Simulation summary

According to ωB97X-D3(BJ), gaseous Hf(SH) (name: (sulfanyl)hafnium) (remark: the neutral has a lower form) has a Hf–S distance of 2.388 Å.
At the PBEsol ΔSCF on HSE06 geometries level, an Al atom (bonded to 5 O at 1.82 to 1.97 Å; 1.6 Å from the defect's centre; 0.1 Å into the amorphous HfO2 from the interface) at an O vacancy (charge +1; spin moment 1 μB; 1.7 Å into the amorphous HfO2 from the interface) in a stack of all-amorphous HfO₂-on-Al₂O₃ stack (remark: atoms' shifts narrowly missed their lab check; one small model of the interface; includes a wider rearrangement of the stack; the carrier is trapped on other atoms nearby; the frozen core made Al's shifts 12% off in test molecules) shows an initial-state component of the Al 2p CLS vs. the same atom in the defect-free cell of -0.07 eV and a screening part of the defect-induced Al 2p core-level shift (same atom, with vs. without the defect) of -0.03 eV.
At the rev-vdW-DF2//r2SCAN+rVV10 level, the removal of one surface atom as H2O(g) on initially bare rutile TiO2(110), after adsorbing 5.2 HCl per nm² (1.15 nm² cell) (remark: not checked against measurements; a rebuilt layer, which a real surface needn't reach; an upper bound; sensitive to the slab's thickness) shows a removal energy at the easiest site found, with any ligands taken from the surface of 1.10 eV.
According to PBEsol ΔSCF on r2SCAN+rVV10 geometries, a Si atom (in C4H11NSi; bonded to H and N, and to O of the surface) of the adsorbed product of the step O-SiH2(NEt2)* + H → O-SiH(NEt2)* + H2 (earlier: SiH2(NEt2)2 binds at O-H and loses NEt2 as HNEt2) on α-cristobalite SiO₂ (101) with silanol number αOH = 4.9 nm⁻² (single silanols) (coverage 0.61 per nm²) (remark: not checked against measurements; the product may have lower forms) has a core-level Si 2p3/2 binding-energy shift (relative to Si bonded to 2 H and 2 N in gaseous SiH2(NEt2)2) of 0.91 eV.
At the HSE06 level, an O vacancy (V_O) in C-type Sc₂O₃ (in its lowest form at each charge) (remark: not checked against measurements) shows a ΔEf (q = 0) at a hydrostatic volume change ΔV/V0 = -1.5% of -1 meV, a ΔEf (q = 0) at a hydrostatic volume change ΔV/V0 = +1.5% of -5 meV, an E_f(ε) − E_f(0) for charge state q = 0, biaxial strain ε = -2% in the (001) plane, most favorable orientation of -34 meV, an E_f(ε) − E_f(0) for charge state q = 0, biaxial strain ε = +2% in the (001) plane, most favorable orientation of -29 meV, a strain-induced shift in formation energy for the lowest-energy defect orientation, uniaxial stress along [110], -1% strain, q = 0 of -6 meV and a strain-induced shift in formation energy for the lowest-energy defect orientation, uniaxial stress along [110], +1% strain, q = 0 of -10 meV.
At the transition-state theory on r2SCAN+rVV10 level, tetrakis(dimethylamido)hafnium adsorbed on a full inhibitor layer of iodoethane (bound by EtI → C2H4* + I* + ½ H2; 2.5 per nm²) on bare (0001) face of ruthenium (1.57 nm² cell) (remark: not checked against measurements; with estimated vibrations) shows a molecular desorption activation energy from the local Arrhenius slope at 250 °C of 0.89 eV, a log10(A_des / s⁻¹) for molecular desorption at 250 °C of 19.1, a 150 °C rate constant for desorption as the intact molecule, as log10(k/s⁻¹) of 8.4, a 250 °C rate constant for desorption as the intact molecule, as log10(k/s⁻¹) of 10.5 and a 350 °C rate constant for desorption as the intact molecule, as log10(k/s⁻¹) of 11.8.
At the r2SCAN+rVV10 level, a vacuum-separated ZrO₂ (001) slab containing 3 cation planes and constructed from the non-centrosymmetric orthorhombic structure (space group Pca2_1) (polar axis c, with 2 H2O taken up on each face and 1 × (H⁺ taken off on the positive face and H⁺ added on the negative face) per 27 Å² cell) (remark: not checked against measurements) shows an average cation Bader charge in cation layer 1 (counted from the positive polar surface) of 2.69 e, an average cation Bader charge in cation layer 2 (counted from the positive polar surface) of 2.68 e and an average cation Bader charge in cation layer 3 (counted from the positive polar surface) of 2.69 e.
At the DD-PBE0 on HSE06 geometries level, an As-on-Ga antisite (As_Ga) in GaAs (charge +1, spin 1/2, about Td symmetry, nucleus: As with 3 Ga at 2.47 to 2.48 Å and 1 As at 2.54 Å, with the most spin, mean of 4 alike) (remark: the isotropic part lacks core polarization) shows a Fermi contact hyperfine constant of ⁷⁵As of 129 MHz and a ⁷⁵As anisotropic hyperfine constant b (A∥ = a + 2b) of 51.1 MHz.
At the ωB97X-D3(BJ) level, the product complex of the gas-phase silylation TaF5 + SiHCl3 → Ta(SiCl3)F4 + HF (singlet) shows a d(H–F) for the bond formed by the reaction of 0.98 Å and a Mayer bond index of the H-F bond that the reaction creates of 0.78.
According to PBE0-D3(BJ), the gas-phase reaction Rh(acac)(C2H4)2 → Rh(C2H4)2 + acac (acac: acetylacetonato) has a Rh-O internuclear distance to the outgoing ligand in the undissociated reactant of 2.037 Å, a total WMBO to the leaving ligand of 0.69, a sum of Bader atomic charges over the leaving ligand in the reactant of -0.61 e and a vertical electronic dissociation energy (unrelaxed fragments) of 485 kJ/mol.
According to optB88-vdW//r2SCAN+rVV10, the reaction MoOCl4 → MoOCl3* + Cl* at a full inhibitor layer of pyridine (bound by pyridine → C5H4N* + ½ H2; 4.5 per nm²) on TiN (100), bare (1.78 nm² cell) (remark: not checked against measurements; its electronic state is in doubt) has a ΔETS (vs. separated reactants) of -1.64 eV and a transition-state destabilization by the inhibitor (positive if raised), inhibited minus uninhibited surface at their respective best sites of 3.12 eV.
According to HSE06 on r2SCAN geometries, the cubic stacking band of 4 layers on (0001) in Ge (P6₃/mmc, no. 194) (both faces together) (remark: not checked against measurements) has a planar fault energy of -148 mJ/m².
According to r2SCAN, an O atom (bonded to 3 In and 1 Zn; 3.65 Å from the defect) at an O vacancy holding one H (charge +1; as H on metal; the missing O was bonded to 1 In, 1 Ga and 1 Zn; nearest metals Ga at 1.7 Å, Zn at 1.9 Å, In at 2.9 Å, Zn at 3.5 Å and Ga at 3.5 Å) in amorphous oxide with a metal composition of In:Ga:Zn = 1:2:1 (remark: such values missed their lab check; a learned potential made the glass; includes a lasting rearrangement of the glass) has an oxygen-17 quadrupolar coupling C_Q of -2.76 MHz and an electric-field-gradient (EFG) asymmetry η of 0.25.
At the TASK level, trivalent Si center back-bonded to two N atoms and one O atom near the Si(001)/Si₄O₅N₂ interface (1.9 Å into the amorphous Si4O5N2 from interface 1) (remark: one site in one model; shallow levels aren't counted) shows a stable defect charge at EF − EV = 0, with EV that of Si of 1 e and a stable defect charge at the n-type limit of the Si gap (EF = E_CBM) of 0.00 e.
At the HSE06 on r2SCAN geometries level, an O atom (bonded to 2 In, 1 Ga and 1 Zn at 1.88 to 2.60 Å) in amorphous oxide with a metal composition of In:Ga:Zn = 2:1:1 (defect-free, quenched sample 7) (remark: such values missed their lab check; a learned potential made the glass; the sign means little, as η is near 1) shows an oxygen-17 quadrupolar coupling C_Q of 2.65 MHz.
According to r2SCAN on HSE06 geometries, a Si vacancy adjacent to C incorporated on the Si sublattice (V_Si–C_Si) in zinc-blende Si₀.₅Ge₀.₅ (an ordered alloy, charge +1, spin 1/2, about Cs symmetry, nucleus: C with 4 Ge at 2.07 to 2.09 Å, part of the defect, 2.07 Å from the atom with the most spin) (remark: sensitive to the k-mesh) has a ∫(ρ↑ − ρ↓) dV over the atom's Voronoi cell of 0.059 electrons.